Calculations on the (001) FeMoSi2 surface (P2_1) (9.4 Å film) with DFT (PBE) yield an electronic density of states near the Fermi level (within about 0.2 eV) of 0.872 states/eV per atom, a spin polarization near the Fermi level of -18.57 % and a maximum atom-resolved spin moment of 1.653 μB.
With DFT (PBE), we obtain for the (111) face-centered cubic Au surface (7.2 Å film) an electronic density of states near the Fermi level (within about 0.2 eV) of 0.324 states/eV per atom.